Computed values

Q: What does PBEsol give for the band of the Si-O stretch of O bonded to Hf and Si (mixed with the Hf-O stretch of O bonded to Hf and Si; one mode per cell) at the reacting site after the step O-H* + HfCl4 → O-HfCl3* + HCl on alpha-cristobalite SiO2 (101) surface carrying 4.9 × 10¹⁴ single silanols/cm² (cell covering 1.6 square nanometres) (remark: such values missed their lab check in r2SCAN+rVV10; the product may have lower forms)?
A: The harmonic wavenumber is 1009 cm-1.

Q: What does r²SCAN+rVV10 give for a gain peak (mostly the Si-H stretch of SiH bonded to Ge and two Si) in the infrared difference spectrum (after less before, reacting groups only, field normal to the surface, 20 cm-1 line width) of the step SiH2Cl* → SiH* + HCl(g) (at two bonded surface atoms (Ge-SiH2Cl and Ge-H)) on otherwise H-terminated Si(110) (cell covering 1.3 square nanometres) (remark: the product may have lower forms)?
A: The harmonic wavenumber is 2148 cm-1.

Task: estimate the rev-vdW-DF2 result for the band of the antisymmetric N-H stretch of hydrogen-bonded NH2 bonded to Si (one mode per cell) at the reacting site after the step N-H* + HfCp(NMe2)3 → N-Hf(C5H5)(NMe2)2* + HNMe2 on β-Si3N4(0001) (NH2: 6.0 nm⁻², NH: 6.0 nm⁻²) (cell covering 1.5 square nanometres) (remark: such values missed their lab check in r2SCAN+rVV10; the product may have lower forms).
Answer: harmonic wavenumber 3451 cm-1

Q: What does RPBE at r²SCAN's lattice give for C on Al's site next to Ca on Al's site in α-Al2O3 (space group R-3c) (charge 0, C1 symmetry, local vibrational mode: the 3rd highest of 3, mostly of atoms other than the defect's C) (remark: its lab check passed, but had no case like this)?
A: The harmonic wavenumber is 1053 cm-1.

Task: estimate the rev-vdW-DF2 result for the band of the skeletal bend at S bonded to C and two Hf (mixed with the skeletal bend at Hf bonded to six O and S; skeletal bend at CH2 bonded to C and S; one mode per cell) at the reacting site after the step OH* + EtSH → SEt* + H2O on hydroxylated (-111) surface of monoclinic HfO2 with 2.3 terminal OH/nm² and 2.3 bridging OH/nm² (cell covering 1.3 square nanometres) (remark: such values missed their lab check in r2SCAN+rVV10; the product may have lower forms).
Answer: harmonic wavenumber 361 cm-1

Task: estimate the rev-vdW-DF2 result for the band of the Ge-H stretch of GeH bonded to three Ge (one mode per cell) at the reacting site before the step AsH3(g) + H* → AsH2* + H2(g) (at a surface Ge atom) on H-terminated Ge(111) (cell covering 1.2 square nanometres).
Answer: harmonic wavenumber 1950 cm-1